{"formula": "a-InGaZnO4 (cooling rate 3 K/ps)", "case": "11 O atoms (those within 4 Å of the defect) at an O vacancy (charge 0; the missing O was bonded to 3 In; nearest metals In at 1.9 Å, In at 2.0 Å, In at 2.1 Å, Zn at 2.9 Å and Ga at 3.4 Å)", "xc": "r²SCAN", "remark": "not checked against measurements; a learned potential made the glass", "average initial-state O 1s BE shift vs. the same atoms in the defect-free cell [eV]": 0.07}